BLYP run on Pd2AgZn [P4/mmm] finished: volume = 16.5 Å³/atom